{"formula": "pyrite-type PdSe2 (0 1 0) surface", "case": "6.3 Å thick film", "xc": "DFT-PBE", "surface energy [J/m²]": 0.2}
{"formula": "HfZrN2", "sg": "P4/mmm", "case": "(110) surface, 6.8 Å film", "xc": "PW91", "density of states within about 0.2 eV of the Fermi level [states/eV per atom]": 0.368}
{"formula": "α-SnO", "case": "two-dimensional (2D) nanosheet, 1L", "xc": "PBE+D3(BJ)", "ionization energy [eV]": 5.4, "expt.": "SnO (P4/nmm): ionisation energy = 4.65 eV (film, p-type, measured in air, photoelectron spectroscopy in air)"}
{"formula": "rhombohedral ordered CdS0.2Te0.8 (11-20) surface", "sg": "R3m", "case": "4.6 Å thick film", "xc": "DFT-PBE", "mean distance to the nearest neighbour [Å]": 2.701, "distance between the film's outermost nuclei [Å]": 2.973, "shortest distance between two atoms [Å]": 2.489}
{"formula": "tetragonal SnSi2", "sg": "I41/amd", "xc": "DFT-PBEsol", "lattice constant a [Å]": 4.092, "lattice constant c [Å]": 17.48, "density [g/cm³]": 3.967, "mean distance to the nearest neighbour [Å]": 2.459, "shortest distance between two atoms other than H [Å]": 2.403}
{"formula": "tetragonal AgCuSn", "sg": "I4/mmm", "xc": "PET-MAD-S 1.6 (machine-learned potential)", "remark": "without LO-TO splitting", "highest zone-center phonon [cm⁻¹]": 169}
{"formula": "Zr2GeSi3N8", "sg": "R3m", "xc": "DFT-PBEsol", "volume [Å³ per atom]": 10}
{"formula": "monoclinic CoNiGeSi (1 0 0) surface", "sg": "P21", "case": "13.5 Å thick film", "xc": "MACE-MPA-0 (machine-learned potential)", "surface energy [J/m²]": 1.0}